Calculated properties

formula & symmetry & case & functional & surface energy [J/m2] \\
\hline
ZrO & C2/m & (20-1) surface & DFT-r2SCAN & 1.30 \\
CuNOF4 & I4cm, #108 & (213) slab & r²SCAN+U+rVV10 & 0.29 \\